* clean Rh(111), surface Rh atom (bonded to 9 Rh, and to C of the adsorbate; 0.1 Å above the adsorbate-free surface's top heavy atom) beside reacted GaEt3 (split into C2H5Ga (on Rh) and 2 × C2H5 (on Rh)), areal coverage of 1.01 per square nanometer: r2SCAN+rVV10 (remark: other products may be lower) smallest bonded Rh–Rh distance 2.63 angstrom, longest Rh–Rh bond length 2.78 angstrom, substrate–adsorbate bond distance d(Rh–C) 2.10 angstrom